Relaxed structures from a DFT study of interstitial F near the interface of amorphous HfO2 on amorphous InGaZn4O7

They can include metastable forms and reference structures, such as a clean host or a free molecule. Learned potentials proposed many of the starting structures, and made any amorphous part.

A periodic cell (FGa11Hf40In11O157Zn44, charge -1), relaxed in r2SCAN:
264
Lattice="11 0 0 0 11 0 0 0 26.5684" pbc="T T T"
F 4.335 8.686 0.498
O 10.864 7.087 0.604
O 2.895 6.64 0.709
In 1.546 2.536 0.822
O 6.689 8.975 0.882
O 9.673 9.536 0.903
Zn 0.101 10.843 0.948
Zn 7.331 7.162 1.105
O 1.851 9.963 1.335
Zn 5.926 1.899 1.393
O 1.356 4.506 1.427
O 6.159 5.61 1.362
O 5.306 0.033 1.545
In 7.89 10.543 1.531
Zn 2.633 8.315 1.797
Zn 3.376 0.13 1.895
Zn 4.387 6.073 1.943
O 10.891 1.612 2.01
Zn 10.101 7.984 2.175
O 7.83 1.479 2.261
O 2.66 1.873 2.461
Zn 5.509 9.17 2.545
Ga 9.322 2.383 2.741
O 5.503 3.211 2.738
O 8.926 4.155 2.68
Zn 6.953 4.425 2.691
O 8.39 7.276 2.812
O 4.223 7.803 2.955
Zn 1.454 5.165 3.189
O 3.441 5.411 3.596
O 7.042 9.979 3.591
Zn 1.006 1.821 3.683
In 3.738 3.223 3.729
O 0.115 6.498 3.671
O 10.253 9.177 3.921
O 3.971 10.568 3.894
In 9.057 5.726 4.129
Zn 5.744 0.267 4.339
O 1.705 3.523 4.42
Zn 8.182 8.692 4.444
O 9.95 1.883 4.5
O 2.17 8.354 4.506
O 7.122 4.884 4.653
Ga 3.604 7 4.654
Zn 10.108 10.954 4.69
Ga 0.388 7.957 4.772
O 1.279 0.306 5.071
O 4.976 2.043 5.066
Ga 2.75 10.038 5.095
Zn 6.335 3.351 5.413
O 8.287 7.216 5.686
O 5.042 7.354 5.756
Zn 1.048 4.687 5.891
O 10.054 4.966 5.877
Zn 9.553 3.069 6.079
Zn 6.543 6.135 6.109
O 8.901 10.407 6.112
O 2.402 6.103 6.236
O 6 10.835 6.367
Ga 1.182 1.348 6.624
O 0.109 7.939 6.583
O 7.756 2.418 6.721
Zn 5.367 8.983 6.736
Zn 4.672 1.282 6.791
O 3.277 9.504 6.834
Ga 7.675 0.501 6.93
O 0.462 2.994 6.915
O 5.347 4.489 6.868
In 9.472 6.578 7.333
O 2.844 1.139 7.411
Zn 10.197 9.572 7.362
Zn 3.724 5.306 7.479
Zn 2.005 7.68 7.538
O 0.118 0.295 7.71
O 7.629 5.526 7.97
O 6.353 8.344 8.346
In 6.595 3.638 8.389
Ga 2.664 10.466 8.448
O 5.232 2.013 8.514
O 7.695 0.268 8.748
Zn 0.644 3.882 8.706
O 10.691 5.568 8.734
O 3.497 6.901 8.832
O 9.413 8.397 8.753
O 1.478 9.089 8.841
O 2.608 4.154 8.876
Zn 3.316 2.363 9.21
Ga 0.245 0.928 9.446
Zn 4.642 8.359 9.451
Zn 5.751 0.542 9.635
In 6.736 6.454 9.607
O 4.199 10.252 9.575
O 2.047 0.776 9.839
O 10.683 2.601 9.815
In 7.713 9.344 9.803
O 5.345 4.892 10.023
In 10.96 8.95 10.316
Zn 8.275 1.345 10.442
O 7.372 3.113 10.392
In 3.292 5.515 10.446
O 10.106 10.888 10.396
Ga 10.288 5.913 10.47
O 8.435 6.117 10.874
O 6.058 7.995 10.856
O 4.075 2.097 11.041
O 0.547 7.109 11.066
O 6.909 10.983 11.106
Zn 5.576 3.356 11.355
O 8.949 8.868 11.502
In 3.328 10.981 11.528
Zn 8.415 4.257 11.628
O 10.416 4.544 11.721
Zn 10.763 2.618 11.781
O 1.581 9.787 11.916
O 2.288 4.592 12.068
O 3.716 6.903 12.075
Zn 2.065 7.95 12.181
O 9.079 1.59 12.316
Zn 9.42 10.619 12.275
Zn 2.737 2.659 12.395
Zn 8.309 7.386 12.546
Ga 5.171 7.95 12.585
O 4.723 9.743 12.571
O 1.017 1.801 12.964
Zn 6.387 10.781 12.965
Zn 0.558 5.44 13.075
O 5.133 4.01 13.159
O 6.562 7.032 13.414
O 3.717 0.928 13.464
O 8.161 4.088 13.544
Zn 3.466 5.098 13.623
Zn 1.047 10.847 13.699
O 6.537 1.616 13.804
O 1.402 7.099 13.778
Ga 8.272 2.26 13.903
O 9.565 6.643 13.855
O 10.213 9.949 13.905
Zn 6.464 5.091 13.963
O 7.185 9.599 14.303
O 2.936 3.191 14.381
Zn 10.75 8.094 14.361
O 10.922 4.236 14.611
Zn 4.078 10.26 14.606
Hf 4.797 2.236 14.692
O 4.537 8.208 14.705
O 2.188 9.698 14.864
Hf 1.125 2.666 14.995
O 9.336 1.513 15.209
Hf 9.254 5.219 15.3
O 3.108 5.739 15.44
Hf 2.601 7.699 15.423
Hf 8.772 10.294 15.427
Hf 6.526 7.849 15.549
O 0.995 0.823 15.601
O 7.244 5.88 15.595
O 4.762 0.69 16.035
O 5.081 3.763 16.047
O 8.483 8.321 16.123
O 8.166 3.719 16.202
O 0.67 7.907 16.162
O 7.542 0.447 16.567
O 10.28 9.953 16.689
O 1.833 3.286 16.804
Hf 1.333 10.243 16.881
O 9.776 5.984 17.05
O 5.382 6.596 17.015
O 5.889 9.114 17.039
Hf 3.364 4.637 17.152
O 2.943 8.789 17.16
Hf 8.724 2.06 17.263
Hf 6.597 4.722 17.371
Hf 10.16 7.952 17.522
Hf 5.841 0.086 17.693
O 1.948 0.67 18.099
O 10.245 3.481 18.052
Hf 4.476 7.938 18.208
O 10.164 1.005 18.319
O 2.959 6.258 18.316
O 7.261 2.916 18.361
Hf 0.91 2.278 18.53
O 4.886 4.303 18.5
O 7.685 5.849 18.713
O 0.48 9.262 18.675
O 8.788 8.672 18.918
O 7.489 0.352 19.03
O 4.725 9.906 19.009
O 0.152 6.647 19.148
O 5.095 1.525 19.23
O 2.315 3.833 19.186
Hf 9.574 5.1 19.154
Hf 9.324 10.619 19.619
O 5.599 7.39 19.852
Hf 4.178 3.284 20.112
Hf 1.781 5.685 20.083
Hf 7.649 7.665 20.256
Hf 7.211 2.05 20.376
O 8.66 3.658 20.418
O 0.675 2.003 20.528
Hf 1.142 8.934 20.489
Hf 4.404 0.033 20.61
O 2.697 7.574 20.632
O 10.946 4.647 20.724
O 2.438 10.426 20.705
O 8.984 1.169 20.875
O 8.951 6.388 20.913
O 5.894 3.518 21.102
O 10.845 10.409 21.069
O 3.39 1.748 21.233
O 3.494 4.973 21.241
O 8.306 9.534 21.251
O 6.182 0.571 21.49
Hf 10.068 2.77 21.56
Hf 4.673 7.396 21.715
O 4.786 9.441 21.873
Hf 1.651 0.847 21.997
O 10.941 7.972 22
O 6.743 7.929 22.145
O 1.331 5.888 22.333
Hf 10.135 5.906 22.488
Hf 6.719 9.975 22.635
O 7.76 2.568 22.682
O 5.658 5.949 22.785
O 1.652 3.104 22.919
Hf 9.98 9.937 22.945
O 10.84 1.177 23.005
Hf 6.489 4.136 22.993
O 1.469 9.722 23.047
O 10.235 3.957 23.212
Hf 2.826 4.617 23.18
O 3.455 7.334 23.326
O 8.223 5.544 23.444
Hf 1.451 7.68 23.446
O 8.305 10.967 23.516
O 4.569 3.569 23.655
O 8.899 8.312 23.769
O 2.561 0.886 23.855
Hf 7.099 7.166 24.171
O 5.614 0.772 24.384
O 10.859 6.676 24.436
O 6.374 9.07 24.508
Hf 7.702 1.554 24.611
Hf 0.419 2.498 24.573
O 10.727 9.812 24.845
Zn 9.069 4.236 24.938
O 2.465 5.745 24.861
O 3.865 9.41 24.869
Hf 4.04 2.023 24.981
O 7.116 3.675 24.985
Hf 2.062 10.351 25.132
O 9.461 2.16 25.175
O 5.503 6.428 25.382
Hf 3.747 7.422 25.444
O 1.734 8.232 25.392
O 2.297 3.086 25.489
Hf 9.898 8.141 25.64
O 10.9 4.195 25.75
O 8.217 7.034 25.926
O 0.858 0.955 26.049
Hf 5.465 10.295 25.995
O 3.591 0.453 26.243
Zn 5.848 4.611 26.232
O 7.247 0.439 26.27
Hf 1.071 5.711 26.387
O 5.02 2.879 26.51

A periodic cell (FGa11Hf40In11O157Zn44, charge -1), relaxed in r2SCAN:
264
Lattice="11 0 0 0 11 0 0 0 26.5684" pbc="T T T"
O 4.297 8.792 0.003
O 3.134 6.472 0.518
O 0.193 7.218 0.629
In 1.68 2.56 0.763
O 6.854 9.07 0.903
O 9.793 9.565 0.933
Zn 0.228 10.878 1.032
Zn 7.427 7.152 1.198
Zn 5.958 1.842 1.281
O 6.282 5.476 1.311
Zn 2.883 8.383 1.3
O 1.465 4.515 1.395
O 1.878 9.975 1.519
O 5.207 0.031 1.558
In 8.043 10.612 1.566
Zn 4.521 6.011 1.883
O 10.991 1.662 1.986
Zn 3.362 0.052 2.151
Zn 10.277 7.992 2.22
O 7.916 1.497 2.365
O 2.729 1.891 2.44
Zn 5.616 9.215 2.479
O 5.519 3.159 2.611
O 9.013 4.162 2.688
Zn 7.033 4.294 2.671
O 4.326 7.841 2.739
Ga 9.432 2.4 2.761
O 8.52 7.312 2.817
Zn 1.542 5.185 3.172
O 3.538 5.47 3.565
O 7.11 9.997 3.587
Zn 1.09 1.861 3.682
In 3.823 3.249 3.712
O 0.191 6.493 3.674
O 10.362 9.171 3.951
O 4.052 10.569 4.004
In 9.092 5.736 4.13
Zn 5.839 0.29 4.348
O 1.798 3.56 4.407
Ga 3.779 7.147 4.435
O 10.07 1.887 4.506
Zn 8.268 8.733 4.473
O 7.135 4.887 4.605
O 2.287 8.339 4.583
Zn 10.216 10.952 4.709
Ga 0.5 7.93 4.792
O 1.351 0.314 5.079
O 5.052 2.079 5.052
Ga 2.805 10.038 5.173
Zn 6.411 3.37 5.461
O 5.119 7.42 5.646
O 8.305 7.217 5.678
Zn 1.061 4.674 5.904
O 10.063 4.956 5.867
Zn 9.6 3.058 6.087
Zn 6.563 6.148 6.077
O 8.945 10.411 6.088
O 2.32 6.042 6.39
O 6.055 10.857 6.363
Ga 1.226 1.35 6.634
O 0.119 7.937 6.582
O 7.809 2.424 6.719
Zn 5.403 9.001 6.736
Zn 4.707 1.287 6.769
Ga 7.726 0.507 6.927
O 0.492 2.987 6.917
O 5.388 4.527 6.869
O 3.372 9.537 6.886
In 9.493 6.574 7.326
O 2.886 1.152 7.42
Zn 10.226 9.565 7.357
Zn 3.725 5.273 7.472
Zn 1.972 7.583 7.617
O 0.152 0.288 7.701
O 7.657 5.532 7.974
O 6.369 8.349 8.342
In 6.614 3.659 8.41
O 5.272 2.021 8.497
Ga 2.697 10.453 8.462
O 7.735 0.27 8.741
Zn 0.683 3.892 8.707
O 10.712 5.569 8.728
O 9.43 8.401 8.747
O 1.501 9.072 8.834
O 2.639 4.135 8.905
O 3.543 6.892 8.863
Zn 3.347 2.347 9.204
Ga 0.263 0.929 9.437
Zn 4.657 8.367 9.459
Zn 5.77 0.556 9.635
In 6.748 6.467 9.601
O 4.225 10.259 9.598
O 2.062 0.761 9.834
O 10.703 2.603 9.798
In 7.731 9.348 9.797
O 5.382 4.885 10.031
In 10.977 8.956 10.313
Zn 8.3 1.345 10.426
O 7.393 3.109 10.396
O 10.124 10.893 10.392
In 3.327 5.503 10.457
Ga 10.297 5.917 10.46
O 8.446 6.125 10.868
O 6.075 8.001 10.861
O 4.101 2.091 11.033
O 0.557 7.11 11.05
O 6.928 10.984 11.096
Zn 5.597 3.346 11.365
O 8.965 8.871 11.495
In 3.333 10.977 11.53
Zn 8.423 4.269 11.623
O 10.423 4.546 11.71
Zn 10.767 2.62 11.764
O 1.584 9.778 11.904
O 2.295 4.59 12.067
O 3.723 6.896 12.086
Zn 2.068 7.939 12.166
O 9.087 1.591 12.302
Zn 9.425 10.621 12.269
Zn 2.741 2.656 12.376
Zn 8.308 7.394 12.536
Ga 5.171 7.952 12.589
O 4.731 9.747 12.578
O 1.018 1.798 12.943
Zn 6.395 10.783 12.953
Zn 0.566 5.425 13.066
O 5.135 4.017 13.157
O 3.7 0.933 13.448
O 6.565 7.032 13.41
O 8.164 4.092 13.535
Zn 3.464 5.098 13.635
Zn 1.04 10.849 13.682
O 6.528 1.621 13.778
O 1.38 7.094 13.758
Ga 8.265 2.264 13.875
O 9.542 6.649 13.863
O 10.207 9.951 13.904
Zn 6.473 5.093 13.956
O 7.189 9.592 14.287
O 2.927 3.195 14.361
Zn 10.733 8.095 14.351
O 10.915 4.237 14.604
Zn 4.072 10.259 14.597
Hf 4.785 2.247 14.673
O 4.522 8.19 14.687
O 2.179 9.703 14.843
Hf 1.118 2.662 14.976
O 9.317 1.51 15.184
Hf 9.258 5.23 15.311
Hf 2.572 7.699 15.393
Hf 8.757 10.299 15.421
O 3.08 5.741 15.454
Hf 6.52 7.842 15.532
O 0.967 0.821 15.586
O 7.248 5.881 15.589
O 4.746 0.695 15.997
O 5.05 3.76 16.041
O 0.637 7.914 16.148
O 8.158 3.732 16.189
O 8.458 8.334 16.153
O 7.541 0.447 16.57
O 10.252 9.963 16.698
O 1.819 3.276 16.779
Hf 1.311 10.233 16.863
O 5.392 6.59 16.999
O 5.857 9.134 16.983
O 9.777 5.997 17.07
O 2.91 8.769 17.127
Hf 8.72 2.07 17.224
Hf 3.34 4.635 17.163
Hf 6.582 4.709 17.364
Hf 10.124 7.971 17.531
Hf 5.813 0.105 17.669
O 10.23 3.488 18.016
O 1.897 0.667 18.083
Hf 4.487 7.974 18.144
O 10.09 1 18.344
O 7.214 2.835 18.307
O 2.973 6.255 18.362
Hf 0.867 2.277 18.51
O 4.869 4.295 18.497
O 0.473 9.248 18.648
O 7.671 5.769 18.718
O 4.609 9.954 18.903
O 8.795 8.606 19.024
O 7.423 0.245 19.059
O 2.268 3.817 19.146
O 5.073 1.504 19.188
Hf 9.558 5.1 19.156
O 0.161 6.663 19.201
Hf 9.258 10.602 19.632
O 5.662 7.647 19.779
Hf 4.163 3.238 20.086
Hf 1.773 5.645 20.089
Hf 7.161 2.006 20.335
O 8.64 3.601 20.348
Hf 7.633 7.641 20.42
O 0.555 1.98 20.495
Hf 1.082 8.857 20.465
O 2.384 10.354 20.643
Hf 4.355 10.996 20.558
O 2.655 7.521 20.726
O 10.915 4.628 20.76
O 8.92 1.118 20.928
O 8.982 6.335 20.935
O 3.292 1.694 21.126
O 5.83 3.325 21.117
O 10.809 10.354 21.069
O 3.397 4.84 21.258
O 8.28 9.489 21.359
O 6.134 0.554 21.463
Hf 9.971 2.766 21.58
Hf 4.727 7.342 21.608
O 5.918 5.767 21.718
O 4.78 9.447 21.818
Hf 1.563 0.807 21.874
O 10.941 7.932 22.07
O 6.702 7.926 22.349
O 1.35 5.845 22.362
Hf 10.182 5.914 22.481
O 7.768 2.674 22.706
Hf 6.617 10.025 22.699
O 1.51 3.006 22.819
Hf 6.429 4.296 22.927
O 10.801 1.085 23.032
O 1.485 9.701 23
Hf 9.943 9.959 22.958
O 10.2 3.962 23.246
Hf 2.745 4.448 23.163
O 3.675 7.418 23.313
Hf 1.617 7.654 23.407
O 4.536 3.465 23.495
O 8.265 5.666 23.485
O 8.282 10.96 23.569
O 2.582 0.856 23.693
O 8.906 8.405 23.966
O 5.714 0.686 24.281
O 5.598 5.763 24.435
Hf 7.239 7.221 24.395
Hf 0.366 2.507 24.545
O 0.045 6.794 24.537
O 6.11 9.032 24.529
Hf 7.71 1.626 24.595
O 2.513 5.764 24.74
Hf 4.094 1.913 24.794
O 10.83 9.834 24.876
O 7.219 3.657 25.016
Zn 9.081 4.3 24.967
Hf 1.903 10.444 24.974
O 9.493 2.121 25.209
O 2.219 8.416 25.217
O 2.333 3.067 25.335
Hf 4.071 7.197 25.344
O 10.946 4.23 25.734
Hf 10.026 8.183 25.743
O 3.64 0.193 25.88
O 0.912 0.979 26.03
O 8.454 6.966 26.065
Hf 5.543 10.295 26.087
Zn 5.917 4.487 26.178
F 5.983 7.157 26.172
Hf 1.19 5.704 26.333
O 7.209 0.617 26.391
O 4.974 2.763 26.374

A periodic cell (FGa11Hf40In11O157Zn44, net moment 1 μB), relaxed in r2SCAN:
264
Lattice="11 0 0 0 11 0 0 0 26.5684" pbc="T T T"
O 3.173 6.433 0.46
O 0.173 7.152 0.623
In 1.557 2.593 0.859
O 6.817 9.008 0.889
O 9.788 9.506 0.975
Zn 0.142 10.886 1.056
Zn 7.434 7.141 1.187
Zn 2.877 8.373 1.187
O 1.904 10.028 1.192
O 1.424 4.57 1.413
O 6.296 5.488 1.413
Zn 5.966 1.775 1.463
O 5.217 10.984 1.535
In 8.025 10.531 1.589
Zn 4.479 5.991 1.88
O 10.913 1.635 2.039
Zn 3.342 0.061 2.067
Zn 10.26 7.911 2.236
O 7.848 1.446 2.372
O 2.67 1.862 2.475
Zn 5.582 9.178 2.468
O 5.442 3.211 2.624
O 8.957 4.127 2.734
O 4.245 7.844 2.682
Ga 9.351 2.365 2.821
Zn 6.983 4.298 2.802
O 8.495 7.278 2.83
Zn 1.509 5.203 3.195
O 3.506 5.468 3.572
O 7.073 9.95 3.583
Zn 1.034 1.847 3.733
O 0.15 6.496 3.688
In 3.762 3.233 3.752
O 3.996 10.554 3.943
O 10.342 9.162 3.953
In 9.066 5.722 4.166
Zn 5.787 0.228 4.365
O 1.743 3.561 4.413
Ga 3.747 7.157 4.408
O 10.009 1.857 4.545
Zn 8.246 8.717 4.502
O 2.253 8.338 4.574
O 7.125 4.853 4.688
Zn 10.187 10.924 4.742
Ga 0.47 7.927 4.814
O 1.318 0.3 5.092
O 5.013 2.048 5.053
Ga 2.783 10.036 5.163
Zn 6.361 3.336 5.517
O 5.105 7.421 5.599
O 8.278 7.199 5.697
Zn 1.022 4.656 5.931
O 10.035 4.937 5.891
Zn 9.559 3.044 6.127
Zn 6.526 6.141 6.114
O 8.904 10.367 6.096
O 2.278 6.021 6.408
O 6.028 10.832 6.357
O 0.086 7.918 6.597
Ga 1.194 1.327 6.658
O 7.775 2.394 6.743
Zn 5.376 8.972 6.741
Zn 4.677 1.253 6.779
Ga 7.697 0.477 6.938
O 0.459 2.964 6.929
O 5.354 4.51 6.891
O 3.369 9.55 6.868
In 9.465 6.553 7.348
O 2.857 1.137 7.428
Zn 10.194 9.541 7.379
Zn 3.684 5.24 7.474
O 0.115 0.262 7.711
Zn 1.914 7.532 7.651
O 7.636 5.501 7.984
O 6.349 8.31 8.333
In 6.589 3.631 8.431
O 5.253 1.99 8.499
Ga 2.682 10.425 8.461
O 7.712 0.232 8.748
Zn 0.659 3.865 8.722
O 10.71 5.557 8.737
O 9.41 8.368 8.764
O 1.482 9.047 8.835
O 2.618 4.101 8.905
O 3.517 6.866 8.868
Zn 3.329 2.317 9.208
Ga 0.247 0.898 9.449
Zn 4.641 8.337 9.451
Zn 5.758 0.527 9.64
In 6.736 6.434 9.613
O 4.213 10.229 9.592
O 2.047 0.728 9.839
O 10.674 2.571 9.797
In 7.711 9.315 9.806
O 5.37 4.851 10.038
In 10.966 8.928 10.33
Zn 8.293 1.313 10.438
O 7.386 3.076 10.406
In 3.315 5.472 10.448
O 10.108 10.864 10.403
Ga 10.286 5.89 10.47
O 8.434 6.092 10.879
O 6.061 7.973 10.854
O 4.097 2.052 11.033
O 0.544 7.082 11.073
O 6.918 10.958 11.102
Zn 5.596 3.306 11.369
O 8.951 8.842 11.502
In 3.331 10.943 11.528
Zn 8.415 4.235 11.636
O 10.413 4.515 11.713
Zn 10.748 2.591 11.76
O 1.587 9.736 11.902
O 2.276 4.559 12.043
O 3.726 6.845 12.105
Zn 2.07 7.899 12.182
O 9.079 1.563 12.328
Zn 9.4 10.593 12.276
Zn 2.738 2.634 12.353
Zn 8.316 7.361 12.546
Ga 5.171 7.919 12.582
O 4.728 9.708 12.571
O 1.026 1.744 12.898
Zn 6.387 10.758 12.957
Zn 0.559 5.41 13.063
O 5.138 3.98 13.154
O 6.565 7.011 13.412
O 3.713 0.885 13.455
O 8.158 4.064 13.551
Zn 3.469 5.083 13.578
Zn 1.049 10.787 13.661
O 6.534 1.592 13.792
O 1.388 7.067 13.782
Ga 8.27 2.237 13.913
O 9.552 6.62 13.871
O 10.209 9.919 13.899
Zn 6.464 5.068 13.959
O 2.923 3.161 14.334
O 7.201 9.583 14.292
Zn 10.745 8.066 14.362
O 10.908 4.199 14.579
Zn 4.073 10.22 14.592
Hf 4.784 2.216 14.658
O 4.533 8.178 14.71
O 2.186 9.646 14.838
Hf 1.093 2.602 14.904
O 9.348 1.506 15.222
Hf 9.256 5.181 15.297
O 3.118 5.708 15.393
Hf 2.592 7.66 15.423
Hf 8.78 10.299 15.415
Hf 6.538 7.838 15.522
O 0.994 0.771 15.553
O 7.256 5.866 15.582
O 4.743 0.675 16.018
O 5.072 3.73 16.034
O 8.471 8.328 16.145
O 8.148 3.696 16.216
O 0.661 7.896 16.174
O 7.525 0.457 16.539
O 1.788 3.227 16.697
O 10.274 9.947 16.681
Hf 1.334 10.214 16.844
O 9.76 5.975 17.049
O 5.43 6.617 17.001
O 5.88 9.129 16.999
Hf 3.341 4.564 17.066
O 2.949 8.788 17.142
Hf 8.685 2.049 17.309
Hf 6.602 4.757 17.368
Hf 10.128 7.964 17.513
Hf 5.833 0.091 17.64
O 1.959 0.64 18.063
O 10.227 3.472 18.079
O 2.938 6.241 18.203
Hf 4.5 7.965 18.155
O 10.164 0.988 18.317
Hf 0.921 2.259 18.44
O 7.287 3.006 18.423
O 4.878 4.348 18.447
O 7.689 5.885 18.747
O 0.484 9.263 18.657
O 7.538 0.471 18.997
O 2.318 3.797 18.983
O 8.791 8.716 18.962
O 4.732 9.916 18.981
O 5.085 1.521 19.144
Hf 9.569 5.113 19.143
O 0.132 6.679 19.125
Hf 9.308 10.668 19.64
O 5.638 7.493 19.823
Hf 1.809 5.681 19.917
Hf 4.199 3.244 19.989
Hf 7.667 7.675 20.301
Hf 7.243 2.134 20.424
Hf 1.131 8.922 20.449
O 0.729 2.006 20.473
O 8.701 3.704 20.495
O 2.756 7.576 20.541
Hf 4.43 0.078 20.556
O 0.006 4.676 20.699
O 2.466 10.375 20.716
O 9.012 1.22 20.935
O 9.027 6.422 20.909
O 3.259 4.736 21.037
O 5.861 3.562 21.06
O 10.866 10.413 21.068
O 3.398 1.735 21.203
O 8.287 9.529 21.313
O 6.226 0.592 21.43
Hf 10.181 2.806 21.527
Hf 4.632 7.59 21.619
Hf 1.662 0.837 21.943
O 4.833 9.578 21.883
O 10.983 8.019 22.054
O 6.691 7.815 22.222
O 4.963 5.69 22.311
O 1.43 5.982 22.286
Hf 10.248 5.939 22.425
Hf 6.725 10.031 22.658
O 7.571 2.628 22.752
O 1.639 3.134 22.884
O 10.857 1.194 22.979
Hf 6.411 4.268 23.02
Hf 2.927 4.587 23.008
Hf 10.034 9.993 22.976
O 1.446 9.796 23.111
O 10.248 4.015 23.183
O 8.198 5.639 23.38
O 3.601 7.795 23.365
Hf 1.569 7.724 23.469
O 8.338 10.994 23.547
O 4.583 3.434 23.602
O 2.458 0.953 23.863
O 8.958 8.402 23.893
O 5.58 5.961 24.242
O 5.721 0.679 24.311
Hf 7.318 7.248 24.348
Hf 0.49 2.529 24.545
O 0.005 6.748 24.492
O 6.228 9.032 24.481
Hf 7.711 1.603 24.616
O 2.564 5.811 24.636
Hf 4.064 1.945 24.903
Zn 9.131 4.257 24.898
O 10.774 9.88 24.932
O 7.197 3.735 25.043
O 9.513 2.203 25.101
Hf 1.89 10.452 25.173
Hf 4.085 7.21 25.282
O 2.032 8.363 25.361
O 2.388 3.074 25.542
O 0.001 4.226 25.704
Hf 10.068 8.168 25.749
O 3.681 0.186 25.911
O 8.466 6.997 26.041
Hf 5.599 10.301 26.039
O 0.844 1.014 26.08
F 5.988 6.993 26.123
Hf 1.242 5.703 26.293
O 7.323 0.501 26.356
O 5.113 2.636 26.457
Zn 6.109 4.272 26.517
O 4.319 8.784 26.455
